First-principles data

Sr$_2$Li$_2$CuAgO$_4$ (C2)
functional: GGA-PBEsol
energy of mixing from SrLiCuO2 and SrLiAgO2 in the P-4m2 structure: -13.90 meV/atom
hole mass (harmonic mean over directions): 1.083 m_e